First-principles data

Formula	Symmetry	System	Method	Result
Mg3Cd2Zn3O8	Cm	under 6 GPa pressure	DFT-r2SCAN	cell parameter a 22.13 Å; cell length b 3.271 Å; cell length c 5.653 Å; crystallographic density Dx 5.222 g/cm3; ⟨dNN⟩ 1.965 Å; d_min(Zn–first shell) 1.938 Å
Eu3SnZnTe5	R3m	at 0.5 GPa	DFT-PBEsol	cell parameter a 4.381 Å; cell length c 54.34 Å; crystallographic density Dx 7.049 g/cm3; ⟨dNN⟩ 3.085 Å; d_min(Eu–first shell) 3.154 Å; maximum distance from Eu to its first-shell neighbors 3.191 Å